## ferroelectric orthorhombic HfO2, substitutional F impurity at the O site, charge 0, spin 1/2, on the O site with 3 Hf at a mean 2.10 Å, about C1 symmetry
DD-PBE0 on HSE06 geometries results
remark: this charge is never the stable one; the electron may be partly the host's own
total net spin on fluorine atoms: 0.01 electrons
total net spin on hafnium atoms: 0.64 electrons
total net spin on oxygen atoms: 0.35 electrons